First-principles data

Within r2SCAN meta-GGA, NiHf11O24 (P-1) is found to have a net magnetic moment μ of 0.00 μB/atom.
Within r2SCAN+rVV10, Hg3 Te4 Zn1 (#215) is found to have a net magnetic moment μ of 0.00 μB/atom.
Ga3 Pt5 (#55) was studied in r2SCAN meta-GGA, where its net magnetic moment μ equals 0.00 μB/atom.
aeschynite-type YFeWO6 was studied in r2SCAN+U, where its net magnetic moment μ equals 0.00 μB/atom.
Co2 Sc1 Si2 (#129) was studied in r2SCAN meta-GGA, where its net magnetic moment μ equals 0.00 μB/atom.
Within r2SCAN+rVV10, BaAl2As2 (P21/c) is found to have a net magnetic moment μ of 0.00 μB/atom.
C9 Ta6 Yb4 (#10) was studied in r2SCAN meta-GGA, where its net magnetic moment μ equals 0.00 μB/atom.
Within r2SCAN meta-GGA, Al1 Hf2 W3 (#194) is found to have a net magnetic moment μ of 0.00 μB/atom.
TiNi3 (P63/mmc) was studied in r2SCAN meta-GGA, where its net magnetic moment μ equals 0.00 μB/atom.
Within r2SCAN meta-GGA, Ca1 Mg3 Se4 (#164) is found to have a net magnetic moment μ of 0.00 μB/atom.
Within r2SCAN+rVV10, Cl2 Hf1 I2 (#13) is found to have a net magnetic moment μ of 0.00 μB/atom.
Cu1 Mg3 S5 Y1 (#63) was studied in r2SCAN meta-GGA, where its net magnetic moment μ equals 0.00 μB/atom.
As1 Ga3 S3 (#17) was studied in r2SCAN+rVV10, where its net magnetic moment μ equals 0.00 μB/atom.
Within DFT (PBEsol), B2 Mo1 Ta1 (#12) is found to have a net magnetic moment μ of 0.00 μB/atom.
Within r2SCAN meta-GGA, Li4 Ni1 O12 Sn4 (#4) is found to have a net magnetic moment μ of 0.00 μB/atom.
Pt3 Sc1 Y4 (#140) was studied in r2SCAN meta-GGA, where its net magnetic moment μ equals 0.00 μB/atom.